DFT results

compound	symmetry	functional	remark	result
MnBaCl$_{4}$	No. 141	r²SCAN+U+rVV10 shifted to the HSE06 gap	-	direct absorption onset at α = 1 μm⁻¹ 5.88 eV; calculated absorption onset energy minus bandgap 0.05 eV; direct absorption onset at α = 10 μm⁻¹ 6.80 eV; optical absorption coefficient for vertical transitions at a wavelength of 589 nm 0.00 per μm; ideal solar cell efficiency for a 0.5 μm thick absorber with direct absorption only 0.0 %
SnPd$_{4}$Sb$_{12}$	No. 204	r²SCAN+rVV10	metallic, and in good metals electrons carry most of the heat	Pugh's ratio B/G 3.24; speed of sound (longitudinal) 3.86 km s⁻¹; S-wave velocity V$_{S}$ 1.81 km s⁻¹; average speed of sound 2.03 km s⁻¹; T$_{Debye}$ 207 K; amorphous limit of the lattice thermal conductivity 0.48 W m⁻¹ K⁻¹
Ca2Pd3GeSi4	P-4m2	r2SCAN	-	ε$_{2}$ at 0.5 eV excluding the intraband (Drude) term 88; ε$_{2}$ at 0.75 eV excluding the intraband (Drude) term 46; ε$_{2}$ at 1 eV excluding the intraband (Drude) term 24; ε$_{2}$ at 1.25 eV excluding the intraband (Drude) term 21; ε$_{2}$ at 1.5 eV excluding the intraband (Drude) term 19; ε$_{2}$ at 2 eV excluding the intraband (Drude) term 16
Nb$_{7}$Ti	No. 139	r2SCAN	-	average atomic basin volume of titanium from Bader analysis 12.1 Å3; average atomic basin volume of niobium from Bader analysis 18.7 Å3